Relaxed structures from a DFT study of the aqueous cleavage of the In-N bond of In(NH2)2(NH3)-NHIn(NH2)2(NH3) (a cluster model of InN) by HF2⁻; 3 further explicit waters

They can include metastable forms and fragments. Learned potentials proposed many of the starting structures.

The reactants' complex (2 F, 22 H, 2 In, 7 N and 3 O atoms, charge -1, singlet), relaxed in B3LYP-D4 in a continuum of water:
36
pbc="F F F"
N 1.939 -1.879 -0.564
In 1.96 0.078 0.256
N 2.001 1.095 -1.865
N 1.945 -0.767 2.462
N 0.065 1.063 0.652
In -1.872 0.155 -0.073
N -0.837 -1.337 -1.492
N -1.589 -1.342 1.695
N -1.848 1.657 -1.867
F -0.34 0.313 3.54
F -0.076 0.378 -3.581
O -3.066 1.492 1.154
O 3.696 1.225 0.651
O -3.701 -0.768 -0.77
H 2.476 -1.935 -1.434
H 2.362 -2.559 0.072
H 2.882 0.898 -2.346
H 1.95 2.112 -1.77
H 2.785 -0.525 2.992
H 1.117 -0.38 2.967
H 1.872 -1.787 2.476
H 0.115 2.031 0.324
H 1.229 0.808 -2.503
H -1.459 -2.111 -1.728
H -1.16 -0.802 2.477
H -0.962 -2.117 1.467
H -2.772 1.776 -2.286
H -1.522 2.587 -1.595
H -1.205 1.289 -2.597
H -2.502 1.869 1.844
H -0.053 1.108 1.673
H 0.051 -1.729 -1.12
H 4.021 1.043 1.544
H -2.465 -1.751 2.023
H -4.448 -0.354 -0.314
H -0.592 -0.835 -2.366

The products' complex (2 F, 22 H, 2 In, 7 N and 3 O atoms, charge -1, singlet), relaxed in B3LYP-D4 in a continuum of water:
36
pbc="F F F"
N 1.781 0.831 -1.222
In -0.147 1.577 -1.735
N -0.564 -0.333 -3.096
N 0.032 3.42 -0.181
N -0.885 2.909 -3.208
In 0.532 -1.797 2.112
N -1.733 -2.103 1.693
N 0.859 -1.782 -0.146
N 0.073 0.474 1.929
F 0.704 -3.939 2.022
F -1.854 -1.827 -1.088
O 2.646 -1.479 2.373
O -1.62 0.851 -0.389
O 0.048 -1.812 4.209
H 2.347 0.675 -2.06
H 2.308 1.501 -0.657
H 0.289 -0.782 -3.433
H -1.068 -1.01 -2.494
H 0.544 3.162 0.666
H 0.513 4.226 -0.586
H -0.891 3.744 0.119
H -0.7 2.562 -4.152
H -1.145 -0.139 -3.914
H -1.903 -2.048 0.669
H -0.058 -1.895 -0.609
H 1.462 -2.55 -0.444
H -0.35 0.85 2.779
H -0.572 0.662 1.133
H 0.93 1.006 1.761
H 2.863 -1.555 3.314
H -0.43 3.824 -3.153
H -2.317 -1.397 2.146
H -1.783 -0.091 -0.609
H 1.274 -0.887 -0.489
H 0.869 -1.835 4.721
H -2.056 -3.014 2.022

An intermediate (2 F, 22 H, 2 In, 7 N and 3 O atoms, charge -1, singlet), relaxed in B3LYP-D4 in a continuum of water:
36
pbc="F F F"
N 1.847 -1.639 -1.839
In -0.255 -1.403 -1.883
N -0.463 -2.732 0.076
N 0.055 0.383 -3.427
N -1.465 0.071 -0.851
In -0.395 1.554 0.469
N 0.672 2.703 1.979
N -1.343 0.257 2.227
N 1.556 0.229 0.481
F 0.761 -1.569 2.502
F 0.419 2.401 -1.385
O 1.505 0.765 3.762
O -1.463 -2.693 -3.024
O -2.171 2.822 0.342
H 2.253 -1.555 -2.774
H 2.124 -2.559 -1.49
H -0.007 -2.316 0.907
H -1.445 -2.879 0.32
H 0.244 1.2 -2.82
H -0.767 0.6 -3.994
H 0.843 0.271 -4.068
H -2.186 -0.397 -0.298
H -0.055 -3.661 -0.054
H 1.467 3.199 1.566
H -1.434 0.797 3.089
H -2.265 -0.128 2.015
H 1.43 -0.476 1.225
H 1.838 -0.281 -0.374
H 2.332 0.832 0.756
H 1.256 -0.09 3.339
H -1.978 0.617 -1.547
H 0.079 3.437 2.376
H -1.505 -2.372 -3.937
H -0.694 -0.527 2.414
H -1.99 3.653 0.804
H 1.199 1.487 3.118

An intermediate (2 F, 22 H, 2 In, 7 N and 3 O atoms, charge -1, singlet), relaxed in B3LYP-D4 in a continuum of water:
36
pbc="F F F"
N -0.344 -2.03 0.573
In 0.217 -0.418 2.101
N 2.346 -1.435 2.024
N -1.917 0.567 1.888
N 0.867 0.901 0.43
In -0.341 1.113 -1.455
N -1.296 1.718 -3.6
N -1.824 -0.463 -1.331
N 1.118 -0.402 -2.531
F 2.209 -2.208 -0.671
F -1.695 2.437 -0.331
O -0.511 -1.765 3.631
O 0.838 1.072 3.556
O 0.892 2.804 -2.039
H 0.524 -2.278 0.067
H -0.759 -2.88 0.958
H 3.113 -0.797 2.246
H 2.44 -2.245 2.641
H -2.223 1.002 2.76
H -2.631 -0.117 1.631
H -1.912 1.295 1.153
H 0.959 1.844 0.816
H 2.459 -1.758 1.042
H -0.687 2.336 -4.141
H -1.971 -0.865 -2.261
H -1 -1.598 -0.123
H 1.537 -1.071 -1.849
H 0.636 -0.956 -3.243
H 1.887 0.076 -3.005
H -0.414 -1.343 4.497
H 1.818 0.642 0.158
H -1.492 0.898 -4.178
H 0.572 0.784 4.442
H -2.73 -0.065 -1.069
H 1.503 2.996 -1.313
H -2.185 2.209 -3.475

An intermediate (2 F, 22 H, 2 In, 7 N and 3 O atoms, charge -1, singlet), relaxed in B3LYP-D4 in a continuum of water:
36
pbc="F F F"
N -0.87 -2.28 1.128
In 0.288 -0.634 1.799
N 2.321 -1.67 1.299
N -1.654 0.558 2.437
N 0.701 0.958 0.368
In -0.103 0.783 -1.729
N 1.335 -0.996 -2.004
N -1.827 -0.604 -1.126
N -1.521 2.564 -1.249
F -3.36 1.232 0.342
F 1.411 2.149 -2.408
O 3.792 -0.399 -0.754
O 1.067 -0.372 3.75
O -0.839 0.638 -3.746
H -0.33 -3.148 1.127
H -1.675 -2.45 1.736
H 2.897 -1.751 2.14
H 2.174 -2.622 0.956
H -1.405 1.437 2.897
H -2.204 0.026 3.115
H -2.288 0.797 1.644
H 0.39 1.849 0.764
H 2.886 -1.161 0.572
H 2.27 -0.783 -1.57
H -2.27 -1.042 -1.935
H -1.525 -1.35 -0.465
H -1.05 3.335 -0.772
H -1.96 2.952 -2.086
H -2.272 2.201 -0.625
H 3.846 0.565 -0.682
H 1.715 1.049 0.266
H 0.97 -1.843 -1.562
H 0.419 0.078 4.311
H -2.535 -0.029 -0.632
H -0.276 1.181 -4.317
H 1.484 -1.218 -2.99

An intermediate (2 F, 22 H, 2 In, 7 N and 3 O atoms, charge -1, singlet), relaxed in B3LYP-D4 in a continuum of water:
36
pbc="F F F"
N -1.233 -1.791 -0.423
In -0.938 0.106 -1.45
N -2.048 -0.861 -3.385
N 1.093 -0.799 -2.304
N 0.314 1.325 -0.009
In 0.597 0.661 2.081
N 0.973 -1.476 1.383
N 2.905 0.972 1.796
N -1.721 0.353 2.183
F 3.133 -0.82 -0.342
F 0.347 2.672 2.814
O -0.804 1.747 -2.894
O -2.8 0.881 -0.553
O 0.822 -0.003 4.113
H -1.175 -2.558 -1.098
H -2.183 -1.842 -0.047
H -3.043 -1.004 -3.197
H -1.662 -1.775 -3.634
H 1.85 -0.799 -1.59
H 0.971 -1.765 -2.614
H 1.435 -0.276 -3.113
H 1.23 1.477 -0.437
H -1.982 -0.267 -4.214
H 1.121 -2.169 2.117
H 3.151 0.368 0.985
H 3.468 0.681 2.598
H -1.963 -0.617 2.399
H -2.15 0.933 2.907
H -2.169 0.589 1.278
H -0.356 2.486 -2.459
H -0.113 2.254 0.026
H 1.81 -1.442 0.775
H -2.88 1.824 -0.755
H 3.169 1.935 1.576
H 0.678 0.756 4.697
H 0.153 -1.756 0.786
